Formula, Case, Theory, Remark, Result
gaseous WOCl4(OMe2), name: tetrachloro(dimethyl ether)oxotungsten, ωB97M-V//ωB97X-D3(BJ), -, "cation relaxation energy (E_relaxed − E_neutral geometry) -0.98 eV; ΔE_relax (anion, neutral geometry → anion geometry) -0.26 eV"
gaseous TiOI2, name: diiodooxotitanium, ωB97M-V//ωB97X-D3(BJ), -, "energy change of the cation on relaxation from the neutral geometry (with rearrangement) -0.64 eV; ΔE_relax (anion, neutral geometry → anion geometry) -0.32 eV"
gaseous nOctSH, name: 1-octanethiol, ωB97M-V//ωB97X-D3(BJ), -, cation relaxation energy (E_relaxed − E_neutral geometry) -0.34 eV
gaseous NiCl(NH2), name: amidochloronickel, ωB97M-V//ωB97X-D3(BJ), a ground state's spin is unsure; spin-contaminated, cation relaxation energy (E_relaxed − E_neutral geometry) -0.22 eV
gaseous BH2(NHMe), name: (methylamino)borane, ωB97M-V//ωB97X-D3(BJ), -, cation relaxation energy (E_relaxed − E_neutral geometry) -0.44 eV
gaseous ZrOCl, name: chlorooxozirconium, ωB97M-V//ωB97X-D3(BJ), -, cation relaxation energy (E_relaxed − E_neutral geometry) -0.10 eV
gaseous Sn(NH2)4, name: tetraamidotin, ωB97M-V//ωB97X-D3(BJ), -, cation relaxation energy (E_relaxed − E_neutral geometry) -0.75 eV
gaseous Ru(EtCp)Me(CO), name: carbonyl(ethylcyclopentadienyl)(methyl)ruthenium, ωB97M-V//ωB97X-D3(BJ), -, "cation relaxation energy (E_relaxed − E_neutral geometry) -0.47 eV; ΔE_relax (anion, neutral geometry → anion geometry) -0.40 eV"
gaseous Ta(SH)5, name: pentakis(sulfanyl)tantalum, ωB97M-V//ωB97X-D3(BJ), -, "cation relaxation energy (E_relaxed − E_neutral geometry) -0.97 eV; ΔE_relax (anion, neutral geometry → anion geometry) -0.42 eV"
gaseous BCl2(NSi2H6), name: dichloro(disilylamino)borane, ωB97M-V//ωB97X-D3(BJ), -, cation relaxation energy (E_relaxed − E_neutral geometry) -0.65 eV
gaseous Sb(OMe)2, name: dimethoxoantimony, ωB97M-V//ωB97X-D3(BJ), -, "cation relaxation energy (E_relaxed − E_neutral geometry) -0.66 eV; ΔE_relax (anion, neutral geometry → anion geometry) -0.22 eV"
gaseous TeCl(OMe), name: chloro(methoxo)tellurium, ωB97M-V//ωB97X-D3(BJ), -, "cation relaxation energy (E_relaxed − E_neutral geometry) -0.24 eV; ΔE_relax (anion, neutral geometry → anion geometry) -1.39 eV"
gaseous MoOCl(NMe2), name: chloro(dimethylamido)oxomolybdenum, ωB97M-V//ωB97X-D3(BJ), a ground state's spin is unsure, "cation relaxation energy (E_relaxed − E_neutral geometry) -0.44 eV; ΔE_relax (anion, neutral geometry → anion geometry) -0.17 eV"
gaseous AlH2(NH2), name: amidodihydridoaluminium, ωB97M-V//ωB97X-D3(BJ), -, cation relaxation energy (E_relaxed − E_neutral geometry) -0.59 eV
gaseous In(C5Me5)Me, name: methyl(pentamethylcyclopentadienyl)indium, ωB97M-V//ωB97X-D3(BJ), -, cation relaxation energy (E_relaxed − E_neutral geometry) -0.76 eV
gaseous Co(NH2), name: amidocobalt, ωB97M-V//ωB97X-D3(BJ), spin-contaminated, "cation relaxation energy (E_relaxed − E_neutral geometry) -0.19 eV; ΔE_relax (anion, neutral geometry → anion geometry) -0.05 eV"
gaseous SbMe, name: methylantimony, ωB97M-V//ωB97X-D3(BJ), -, "cation relaxation energy (E_relaxed − E_neutral geometry) -0.04 eV; ΔE_relax (anion, neutral geometry → anion geometry) -0.03 eV"
gaseous PdCl2(PMe3), name: dichloro(trimethylphosphine)palladium, ωB97M-V//ωB97X-D3(BJ), -, "cation relaxation energy (E_relaxed − E_neutral geometry) -0.20 eV; ΔE_relax (anion, neutral geometry → anion geometry) -0.57 eV"
gaseous Mn(CO), name: carbonylmanganese, ωB97M-V//ωB97X-D3(BJ), -, cation relaxation energy (E_relaxed − E_neutral geometry) -0.45 eV
gaseous AlF3(NHMe2), name: (dimethylamine)trifluoroaluminium, ωB97M-V//ωB97X-D3(BJ), -, cation total energy change from the neutral's equilibrium geometry to its own (a weakly bound complex of fragments) -2.39 eV
gaseous W(NtBu)(NMe2), name: (tert-butylimido)(dimethylamido)tungsten, ωB97M-V//ωB97X-D3(BJ), a ground state's spin is unsure; spin-contaminated, cation relaxation energy (E_relaxed − E_neutral geometry) -0.87 eV
gaseous Ru(PhEt)(dmbd), "name: (2,3-dimethylbutadiene)(ethylbenzene)ruthenium", ωB97M-V//ωB97X-D3(BJ), -, cation relaxation energy (E_relaxed − E_neutral geometry) -0.62 eV
gaseous MoCl4(OMe), name: tetrachloro(methoxo)molybdenum, ωB97M-V//ωB97X-D3(BJ), -, "cation relaxation energy (E_relaxed − E_neutral geometry) -0.38 eV; ΔE_relax (anion, neutral geometry → anion geometry) -0.51 eV"
gaseous SbOCl3, name: trichlorooxoantimony, ωB97M-V//ωB97X-D3(BJ), -, "cation relaxation energy (E_relaxed − E_neutral geometry) -0.64 eV; ΔE_relax (anion, neutral geometry → anion geometry) -1.18 eV"